First-principles data

At the B3LYP+SOC level, TaLuS4 (space group #15) shows a calculated band-gap energy of 1.78 eV.